Computed values

We ran r2SCAN + T-matrix on a Fe substitutional on Si in 4H-SiC (4H polytype, hexagonal (h) Si site, charge -1, 5 unpaired electrons) (remark: not checked against measurements; the defect's scattering is probably a little low; a charged defect's resonance can depend on the cell's size; leaves out scattering by the defect's spin or reorientation) and found that its lowest resonant phonon-scattering frequency (sharp or broad, from the scattering phase shifts) is 6.5 THz.